First-principles data

* AcCuTeSe in No. 14: HSE06 hybrid DFT calculated min. direct gap 1.35 eV, calculated band-gap energy (incl. SOC) 1.09 eV
* Ho₂Ti₂O₇ in No. 227: r2SCAN meta-GGA E_f -3.67 eV/atom
* CaC₃H₃Br₂ in No. 147: an optimally tuned hybrid (PBE-based, with a spin-orbit correction) calculated lowest direct band gap minus fundamental band gap from the optimally tuned hybrid 0.00 eV
* Ba₂CeIrO₆ in No. 225: r2SCAN+U average volume per atom 15.0 Å3/atom
* Ag15CuGa8B8O32 in I-4: r2SCANh calculated VBM–CBM gap 0.60 eV
* YSc₃C₃ in No. 161, (101̄0) surface plane: r2SCAN meta-GGA (remark: may be polar) specific surface energy 1.71 J/m2
* CdZn₂Be₂S₅ in No. 5: r2SCAN+rVV10 theoretical density 3.87 g/cm3, E_compound − E_competing phases 26 meV/atom, energy of cohesion 3.79 eV/atom
* BaCeO3 in Imma, (100) surface: r2SCAN meta-GGA specific surface energy 0.91 J/m2
* BiGaO3 in Cmc21, (110) surface: r2SCAN meta-GGA ionization potential (IP) 6.21 eV
* LuBiO₂ in No. 166: DFT (PBEsol) E_f -2.43 eV/atom
* AgHgF₃ in No. 161: r2SCAN meta-GGA bulk modulus K 60 GPa
* Ti₄GaN₂ in No. 63: r2SCAN meta-GGA E_f -1.38 eV/atom